near-interfacial V_O defect with one N atom added, a-Al<sub>2</sub>O<sub>3</sub> on a-InGa<sub>3</sub>Zn<sub>2</sub>O<sub>8</sub>, d<sub>int</sub> = 2.6 Å (in a-InGa<sub>3</sub>Zn<sub>2</sub>O<sub>8</sub>, from interface #1) by DFT (r2SCAN) (remark: one site in one model; one charge is only metastable; the glass itself may hold the carrier; the same calculation in HSE06 missed its lab check) → transition level above valence band of amorphous InGa3Zn2O8 (+1/0) 1.72 eV
near-interfacial V_O defect with one N atom added, a-HfO<sub>2</sub> on a-InGa<sub>3</sub>Zn<sub>2</sub>O<sub>8</sub>, d<sub>int</sub> = 6.3 Å (in a-InGa<sub>3</sub>Zn<sub>2</sub>O<sub>8</sub>, from interface #1) by TASK (remark: one site in one model; the same calculation in HSE06 missed its lab check) → transition level above valence band of amorphous InGa3Zn2O8 (0/-1) 1.04 eV